Computed values

C₄HgN₄Rb₂ [I4₁/amd], neutral interstitial O, 44-atom cell by PBEsol+D3(BJ) → M_tot per cell 2 Bohr magnetons, largest single-site spin moment (m_max) 1.780 Bohr magnetons
HfTiSe4 [Imma], neutral Se interstitial, 24-atom cell by DFT-r2SCAN (remark: doubtful: the moment doesn't fit the electron count, so bands are partly filled on this k-mesh) → M_tot per cell 1.889 Bohr magnetons, largest single-site spin moment (m_max) 0.514 Bohr magnetons